## LaGaAl2Sb4 (Cm, monoclinic), on the lattice of InGaAl2Sb4
DFT (PBEsol) results
remark: doubtful: the gap is so narrow that the bands may be crossed or inverted
calculated band gap: 0.02 eV

## GeMoP2F4 (Amm2, orthorhombic)
PBE+D3(BJ) results
density: 3.227 g/cm³
mean distance to the nearest neighbour: 1.917 Å
lattice constant a: 5.407 Å
mean distance from the P site to its 2 nearest neighbours: 2.210 Å